LaAuO2 (R-3m), +0.5% biaxial strain in the (0001) plane by N12 → energy relative to the unstrained cell 0.329 meV/atom, mean in-plane stress, positive in tension 0.808 GPa